Simulation summary

At the r²SCAN+rVV10 level, the (11-20) surface of tungsten hexaazide (P-3, No. 147) (remark: perhaps lowered by a distortion) shows a γ_surf of 0.12 J m-2.

According to r²SCAN, the (10-11) surface of Ba3GaN3 (P63/m) has a γ_surf of 0.49 J m-2.

According to GGA-PBEsol, the (3-1-21) surface of Ba9Pd6O2 (barium palladium oxide) (R-3, No. 148) has a γ_surf of 0.48 J m-2.

According to r²SCAN+rVV10, the (0 1 0) surface of GeNa2P2Sn (Pm, No. 6) has a γ_surf of 0.83 J m-2.

At the r²SCAN+rVV10 level, the (0 1 0) surface of lanthanum niobate (P21/c, No. 14) shows a γ_surf of 0.68 J m-2.

According to r²SCAN, the (0001) surface of epsilon-InNi (spin-restricted) has a γ_surf of 1.24 J m-2.

At the r²SCAN level, the (2 2 1) surface of A15 AuZr3 shows a γ_surf of 1.90 J m-2.

According to r²SCAN+D4, the (0 1 1) surface of TaS5 (tantalum sulfide) (P21/m, No. 11) (remark: perhaps lowered by a distortion) has a γ_surf of 0.17 J m-2.